First-principles data

* Ca,Ta co-doped antipolar orthorhombic Pbca Hf0.5Zr0.5O2 with 6.25% Ca and 12.5% Ta on the cation sites, zero pressure, one Hf13Zr13Ta4Ca2O64 SQS: HSE06 on r2SCAN+rVV10 geometries (remark: not checked against measurements) highest occupied energy level vs. that of the polar Pca2_1 polymorph, aligned on the anions 0.12 eV, ΔEC relative to the polar Pca21 phase (aligned at the anions) -0.13 eV
* the aqueous conversion of [In(C3H4N2)2(OH)(H2O)3]²⁺ (octahedral, singlet, ligand bound by 2 ring N, protonated at ring N ×2) to [In(C3H4N2)2(OH)(H2O)4]²⁺ (pentagonal bipyramidal, singlet, ligand bound by 2 ring N, protonated at ring N ×2), balanced by liquid water; ligand, in any protonation state: imidazole: PBE0-D3(BJ)/SMD//B3LYP-D4 with no outer waters (remark: not checked against measurements) ΔG⦵ at 25 °C 29.0 kJ mol⁻¹